DFT results

Task: estimate the DFT-LDA result for ordered LaNiSn₀.₅Si₀.₅N (space group P2₁/m, no. 11) (superlattice period 2 + 2) (remark: doubtful: it includes the strain energy of another functional's geometry).
Answer: formation energy -1.05 eV/atom

Task: estimate the GGA-PBEsol result for LaYMnRh2 (space group Pmmm) (1 + 1 superlattice).
Answer: formation energy -0.47 eV/atom

Task: estimate the r2SCAN+D3(BJ) result for YLuTa2S8 (space group P2/m) (1 + 1 superlattice).
Answer: mean electron effective mass 0.40 m_e

Q: What does HSE give for CrCu₂SbTe₄ (space group R-3m, no. 166) (superlattice period 1 + 1)?
A: The net magnetic moment is 0.38 μB/atom.